First-principles data

Task: estimate the TPSS result for Cd2HfSnO6 (space group P21/c) (remark: doubtful: it includes the strain energy of another functional's geometry).
Answer: ΔE_f -2.05 eV/atom

Task: estimate the hybrid DFT (HSE06) result for an As1 Bi1 S3(010) slab (space group Pnma) (5.7 Å thick film).
Answer: valence band maximum below the vacuum level 6.04 eV

Task: estimate the DFT (PBEsol) result for As2 Au3 Ba6 Sb1 (space group Immm) (remark: doubtful).
Answer: static dielectric constant 35.1

Q: What does DFT (PBEsol) give for a neutral missing Sn atom in Al3 Co1 La3 Sn2 (space group P31m) (27-site supercell, all Δμ = 0 relative to the elemental phases)?
A: The energy of formation is 2.00 eV.

Task: estimate the DFT (PBEsol) result for a Ga3 Ge1 La3(010) slab (space group Imm2) (8.8 Å thick film).
Answer: calculated band-gap energy 0.00 eV

Task: estimate the DFT (r2SCAN) result for a Co3 Ru1(10-10) slab (space group P-3m1) (11.1 Å thick film).
Answer: net spin moment 1.37 Bohr magnetons per atom

Q: What does optB88-vdW give for NbZnGa (space group P4/nmm) (remark: doubtful: it includes the strain energy of another functional's geometry)?
A: The ΔE_f is -0.18 eV/atom.

Task: estimate the hybrid DFT (HSE06) result for Tl replacing Al in Al1 B4 Mg1 (space group P6/mmm) (1 out of 4).
Answer: N(E) within ~0.4 eV of E_F 0.099 states/eV per atom

Task: estimate the rMS-RPBEl result for Bi replacing Sn (site 5 of 5) in Ge3 Si4 Sn5 (space group Pm) (1 out of 10) (remark: doubtful: it includes the strain energy of another functional's geometry).
Answer: substitution energy E_sub 0.71 eV

Task: estimate the DFT (PBEsol) result for a Ca1 Cl2 Cs2 I2(100) slab (space group I4/mmm) (13.5 Å thick film).
Answer: CBM depth below vacuum 1.50 eV

Task: estimate the DFT (r2SCAN) result for a (100) film of Co3 Fe2 Ni2 (film thickness ~8 Å, plane indexed on the ordered lattice, Mn replacing the outermost Fe atoms).
Answer: work function Φ 3.73 eV

Task: estimate the BLYP result for the (11-20) surface of CaZnPH (space group P63mc) (4.0 Å film).
Answer: CBM depth below vacuum 1.95 eV

Q: What does DFT (r2SCAN) give for Nb1 Sb1 Si1 (space group P4/nmm)?
A: The ΔE_f is -0.46 eV/atom.

Task: estimate the HSEsol result for a Mo2 Nb6 Ta1(100) slab (space group C2/m) (19.5 Å thick film).
Answer: calculated band-gap energy 0.00 eV

Task: estimate the MACE-MPA-0 (machine-learned potential) result for In1 Pd1 Pt1 Sc1 (space group F-43m).
Answer: bulk modulus K 120 GPa

Task: estimate the DFT (r2SCAN) result for Sb substituting for Si (site 2 of 2) in LuSi2NbO8 (space group I-4) (1 in 8).
Answer: length of lattice vector a 4.780 Å, unit cell dimension c 10.51 Å, mean distance between the dopant and its 4 nearest neighbours 1.875 Å and change in cell volume per atom 2.221 %